compound, symmetry, system, functional, remark, result
RuSi, Pm-3m, "free-standing 0.44 nm thick (100) film, 3 atomic layers, both faces Si-terminated", r²SCAN, this method missed its lab check on elements' work functions, electron work function 5.18 eV
gas-phase dissociative electron attachment e⁻ + n-C4H10 → nBu⁻ + H, -, parent molecule: butane, B2GP-PLYP-D3(BJ)//ωB97X-D3(BJ), not checked against measurements, reaction threshold energy from thermochemistry at 0 K 4.31 eV
loss of H⁺ from the neutral complex [Ta(C₂O₄)(OH)₃(H₂O)] to give [Ta(C₂O₄)(OH)₄]⁻ in water, -, "ligand, in any protonation state: oxalate", DLPNO-CCSD(T)/CBS//B3LYP-D4 plus ωB97M-V/SMD solvation with no outer waters and a literature proton hydration energy, the same calculation in ωB97M-V/SMD missed its lab check; the method's mean absolute error on like measurements is 4.4 log units, −log₁₀ Ka (T = 25 °C) 2.5
gas-phase reaction CoCp(CO)(CNMe) → CoCp(CO) + CNMe, -, CNMe: methyl isocyanide, a collision-limit estimate on CCSD(T)//PBE0-D3(BJ), not checked against measurements; a large T1 diagnostic, log₁₀ of the upper-bound high-pressure-limit rate coefficient in s⁻¹ at 200 °C -2.0; log₁₀ of the upper-bound high-pressure-limit rate coefficient in s⁻¹ at 300 °C 1.6; log₁₀ of the upper-bound high-pressure-limit rate coefficient in s⁻¹ at 400 °C 4.0
otherwise H-covered Si(001) with a (2×1) reconstruction, -, "reaction SiH2Cl2(g) → SiH2Cl* + Cl* (dissociative adsorption; SiH2Cl goes to the C atom and Cl to the Si atom) at the two atoms of one dimer (bare Si and bare C), surface cell area 2.36 nm²", rev-vdW-DF2//r2SCAN+rVV10, r2SCAN+rVV10 missed its lab check on barriers, ΔE‡ (from the adsorbed state) 0.09 eV; ΔE‡ measured from the infinitely separated reactants -0.32 eV; barrier for the reverse reaction 1.85 eV; overall energy barrier (largest rise from any state to a later one) 0.09 eV
"InGaZnO₄ (amorphous, low density, 5.24 g/cm³)", -, "O atom (bonded to 1 In, 1 Ga and 1 Zn; 3.12 Å from the defect) at an O vacancy (charge 0; the missing O was bonded to 2 In, 1 Ga and 1 Zn; nearest metals Ga at 1.6 Å, Zn at 1.7 Å, In at 2.5 Å, In at 3.2 Å and Ga at 3.8 Å)", HSE06 on r2SCAN geometries, such values missed their lab check; a learned potential made the glass, ¹⁷O quadrupole coupling constant (C_Q) 5.36 MHz
amorphous Si₃N₄ with surface densities of 4.3 NH₂ and 4.3 NH per nm², -, "reaction N-H* + AlCl3 → N-AlCl2* + HCl, 1.16 nm² surface unit cell", ωB97M-V//r2SCAN+rVV10, r2SCAN+rVV10 missed its lab check on barriers; its edge-sharing tetrahedra may be unusually reactive; one patch of a glass that a learned potential made; the slab has a lower form, "barrier height measured from the adsorbed state 1.11 eV; transition-state level, with the zero of energy at the separated reactants -1.45 eV"
amorphous Al₂O₃ film surface with an areal OH density of 7.2/nm², -, "reaction OH* + BuPO3H2 → O2P(OH)Bu* + H2O (BuPO3H2 = butylphosphonic acid), A = 1.11 nm², P = 10 Pa", transition-state theory on r2SCAN+rVV10, this method missed its lab check on sticking probabilities; no saddle was found; one patch of a glass that a learned potential made; other bonds change too; the path is probably at a poor site; the slab has a lower form; with estimated vibrations, "lg(r_net / s⁻¹) per site, competing pathways excluded, T = 150 °C -8.0; lg(r_net / s⁻¹) per site, competing pathways excluded, T = 250 °C -3.1; lg(r_net / s⁻¹) per site, competing pathways excluded, T = 350 °C 0.1; lg(r_net / s⁻¹) per site, competing pathways excluded, T = 450 °C 2.2"
diffusion of the interstitial O along the Σ3 (111)[1-10] symmetric tilt grain boundary in CsCl-type RuAl, -, -, r²SCAN, not checked against measurements, segregation energy referenced to the identical defect in bulk RuAl (negative values favor segregation) -0.61 eV
Si₃₀B₈O₇₂ glass (a borosilicate with cation ratio B:Si = 4:15), -, "reaction B-O + H2O → B-OH + H-O of one molecule with one B-O bond, one typical site, d(B–O) = 1.36 Å, ∠B–O–Si = 150°, attacked B coordination 3 O, leaving O coordination 1 B + 1 Si", rev-vdW-DF2 on r2SCAN+rVV10 geometries, not checked against measurements; the glass is a bond-switching model, pre-reactive complex energy relative to the separated reactants (free molecule and empty glass) -0.52 eV
the gas-phase dissociative ionization e⁻ + RuCp(SiH3)(CO)2 → RuCp(SiH3)(CO)⁺ + CO + 2 e⁻, -, -, B2GP-PLYP-D3(BJ)//ωB97X-D3(BJ), not checked against measurements, reaction threshold energy from thermochemistry at 0 K 9.41 eV
cubic InP, F4̄3m, "Ir replacing In (Ir_In), M_tot = 0 μ_B at q = +2, M_tot = 1 μ_B at q = +1", HSE06, -, ε(2+/+) − Ev 0.31 eV; Ec − ε(2+/+) 1.04 eV